Crystal & Case & Functional & Remark & Reacting Ru···S separation at the transition state [Å] & Reacting Ru···C separation at the transition state [Å] \\
\hline
a-Si3N4 with an areal density of 4.3 per nm² for NH2 and 4.3 per nm² for NH & reaction [C6H5S]* + Ru(tmm)(CO)3 → [C6H5S]Ru(tmm)(CO)2* + CO (Ru(tmm)(CO)3 = tricarbonyl(trimethylenemethane)ruthenium) at a full inhibitor layer of benzenethiol (bound by PhSH + NH2* → C6H5S* + NH3; 3.4 per nm²), A = 1.16 nm² per cell & r2SCAN+rVV10 & an unconfirmed saddle; one patch of a glass that a learned potential made; the slab has a lower form & 3.03 & 2.75 \\
clean Cu(111) & reaction [CH3S]* + Ru(tmm)(CO)3 → [CH3S]Ru(tmm)(CO)2* + CO (Ru(tmm)(CO)3 = tricarbonyl(trimethylenemethane)ruthenium) at a full inhibitor layer of methanethiol (bound by MeSH → CH3S* + ½ H2; 6.1 per nm²), less one molecule per cell,, A = 1.48 nm² per cell & r2SCAN+rVV10 & an unconfirmed saddle & 2.92 & 2.48 \\